ordered Mg₀.₅Hg₀.₅S, (010)-oriented slab, ~9 Å thick, indexed on the ordered crystal's axes, outermost Hg replaced by Zn by HISS+SOC => electron affinity 3.66 eV
USeTe (Pnma), (110) surface, 3.7 Å film by GGA-PBEsol => electron affinity 4.67 eV
MgCN₂(110) surface (I4̄2d), 6.3 Å thick film by HSE06 hybrid DFT => electron affinity 1.76 eV
NaGaO2, (010) film, about 7 Å thick by r2SCAN meta-GGA => electron affinity 3.03 eV
TiBaO₃(010) surface (C2/c), 10.8 Å thick film by HSE06 hybrid DFT => electron affinity 1.41 eV; vs measured: TiBaO3 (P4mm): electron affinity 3.82 eV
AlGaBa(100) surface (P4/nmm), 4.4 Å thick film by SCAN+rVV10 => electron affinity 2.58 eV
CoLuH₃(100) surface (Cmcm), 7.1 Å thick film by r2SCAN meta-GGA => electron affinity 2.95 eV
Ge2Sb2SeTe4 (Cm), (010) surface, 5.9 Å film by DFT-LDA => electron affinity 3.93 eV
Ga₂BN₂P(100) surface (Imm2), 8.0 Å thick film by r2SCAN+rVV10 => electron affinity 3.91 eV
Na3HoCl6 (P21/c), (010) surface, 3.6 Å film by HSE03 => electron affinity 3.83 eV
NiS₂ (P2₁/c), two-dimensional structure, thickness of 2 layers by optB88-vdW => electron affinity 4.82 eV
BaMgSi (Pnma), (010) surface, 11.9 Å film by r2SCAN meta-GGA => electron affinity 2.66 eV
Ag₂GeS₃(010) surface (Cc), 6.0 Å thick film by r2SCAN meta-GGA => electron affinity 4.57 eV
Pb₂MgS₃(100) surface (Immm), 7.9 Å thick film by MS1 => electron affinity 2.82 eV
YS₂(001) surface (P2₁/c), 15.4 Å thick film by DFT-LDA => electron affinity 4.36 eV
ordered MoS₁.₅Te₀.₅, W substitutional on Mo (next to 4 S and 2 Te) in a sheet, on 1 of 12 sublattice sites by GGA-PBEsol (remark: doubtful) => electron affinity 4.54 eV